(11$\bar{2}$0)-oriented Ti$_{2}$TaNbC$_{3}$ surface [R3m, No. 160], 7.7 Å thin film by BLYP => mean density of states in a window of roughly ±0.2 eV centred on E$_{F}$ 0.560 states/eV per atom
Hg$_{4}$Zn$_{2}$Se$_{3}$Te$_{2}$S [Cm, No. 8] by Stillinger-Weber (force field) => compression modulus 55 GPa